## ordered Ge0.5Sn2Si0.5N4 (Pm)
PBE results
ΔH_mix relative to GeSi5N8 (Pm) and GeSn5N8 (Pm): 38.27 meV/atom

## ordered Ge0.5SnSi1.5N4 (Pm)
PBEsol results
remark: doubtful: the cell and its end members may not have kept one structure
ΔH_mix relative to GeSi5N8 (Pm) and GeSn5N8 (Pm): 52.81 meV/atom